Ga-Zn-O in the amorphous phase (Ga:Zn at. ratio 5:1), O atom (neighbours Ga at 1.82 Å (which has 4 O), Ga at 1.86 Å (4 O), Zn at 2.03 Å (4 O)), pristine, quenched model 8, 1 eV broadening, energies calibrated against the measured ZnO peak
functional: r²SCAN with a full core hole
remark: not checked against measurements; a learned potential made the glass
O K-edge absorption cross section at the 1st of 4 peaks: 1.05 Mb
O K-edge XAS peak cross-section (peak 2 of 4): 1.09 Mb
O K-edge XAS peak height (absolute cross section, 3rd of 4 peaks): 0.77 Mb
absolute height of the 4th of 4 oxygen K-edge XAS peaks: 0.39 Mb

α-cristobalite SiO2(101) with 4.9 F per nm², C atom (bonded to 3 H and N; C-N 1.48 Å) of intact adsorbed Hf(NEtMe)4, coverage 0.61 per nm²
functional: r²SCAN on r²SCAN+rVV10 geometries
C Bader charge (ground state): 0.30 e
final-state Bader charge of C, including the core-hole charge: -0.81 e
Bader electron gain ΔN of the adsorbate in response to core ionization (overestimates the transferred charge): 0.10

amorphous oxide with a metal composition of In:Ga:Zn = 1:4:1, Ga atom (bonded to 5 O; 3.25 Å from the defect) at interstitial H (charge +1; as a hydroxyl; nearest metals Zn at 2.5 Å, Ga at 2.6 Å, In at 2.6 Å, Ga at 2.8 Å and Ga at 2.8 Å)
functional: r²SCAN
remark: not checked against measurements; a learned potential made the glass; includes a lasting rearrangement of the glass; without the cell's charged background, about 0.2 eV higher per unit of positive charge; with the core hole its sign may differ
Ga 1s binding energy shift in the initial-state approximation, relative to the Ga mean in the pristine film: 0.19 eV
ΔE$_{B}$(Ga 1s, initial state) with respect to the same site in the defect-free cell: 0.15 eV

bare Pd(111), Si atom (bonded to N and 3 C) of intact adsorbed SiMe3(NMe2), coverage 0.95 per nm²
functional: RPBE ΔSCF on r²SCAN+rVV10 geometries
remark: not checked against measurements
core-level Si 2p3/2 binding-energy shift (relative to Si bonded to N and 3 C in gaseous SiMe3(NMe2), after adding the adsorbate-free surface's work function): -0.06 eV